Simulation summary

According to HSEsol, the (111) surface of ceria (CeO2) (space group Fm-3m) (6.2 Å film) has an EA of 3.67 eV. As measured, CeO2 (Fm-3m) has an electron affinity of 4 eV (from conduction band minimum versus vacuum).
According to PBEsol, the (100) surface of InGa2Al3P6 (space group C2) (17.6 Å film) has an EA of 4.47 eV.